First-principles data

AuZnRbS2 (Cmme) / r2SCAN / magnetic moment per atom 0.0 Bohr magnetons per atom
CdHgMg2Se4 (I-42m) / Boltzmann equation in r²SCAN+rVV10 / coherence fraction κ_C/(κ_P + κ_C) at 300 K from r2SCAN BTE calculations 5.80 % / κ_L,max/κ_L,min at 300 K (r2SCAN, BTE) 1.72 / 300 K lattice thermal conductivity (LTC) in the lowest-κ direction from r2SCAN Boltzmann transport calculations 1.28 W m-1 K-1 / mean relative phonon linewidth at 300 K (BTE, r2SCAN) 2.54 % / Tr(κ_L)/3 at 300 K from DFT (r2SCAN) and the Boltzmann transport equation 1.90 W m-1 K-1
AlPtO4 (I41md) / r2SCAN / D_calc 8.03 g/cm^3 / formation energy with respect to competing phases 13 meV/atom / E_coh 5.12 eV/atom
U2Ca3Na6O12 (C2) / HSE06 / theoretical direct band gap 3.79 eV